Simulation summary

Crystal & Symmetry & System & Method & Remark & Ionization potential [eV] & experiment \\
\hline
GaAlB2P4 & Cm & (010) surface, 8.7 Å film & PBEsol & - & 5.42 & - \\
BiSb$_{2}$GaSe$_{6}$ & Cm & sheet, 3 layers & HSE06 & doubtful & 5.86 & - \\
Sr$_{2}$FeAuO$_{6}$ (11$\bar{2}$0) surface & R$\bar{3}$ & 5.6 Å film & HSE06 & not the ground state & 6.19 & - \\
Ba2AuN & R3m & (11-20) surface, 4.0 Å film & PBEsol & - & 2.80 & - \\
ordered In$_{0.5}$Ga$_{0.5}$Cl$_{3}$ & - & sheet & r²SCAN & - & 8.39 & - \\
Cu$_{2}$ZnSiS$_{3}$Se (010) surface & Cm & 11.1 Å film & HSE06 & - & 6.35 & - \\
InAt$_{3}$ & C2/m & sheet, 2 layers & MS-B86bl & - & 5.75 & - \\
InSb (indium antimonide) & P4$_{2}$/mnm & (100) surface, 11.9 Å film & GAM & - & 4.56 & InSb (F-43m): ionisation energy 4.9 eV \\
RuInO$_{4}$ & - & (001) film, about 8 Å thick (on the ordered crystal's own axes) & HSE06 & not the ground state; doubtful & 6.78 & - \\
SrSnS$_{2}$ (010) surface & P2$_{1}$/m & 10.4 Å film & HISS & - & 4.22 & - \\
SnPtO$_{4}$ (010) surface & Cmmm & 6.6 Å film & HSE06 & - & 7.29 & - \\
GeP (germanium phosphide) & - & sheet & SCAN & - & 5.95 & - \\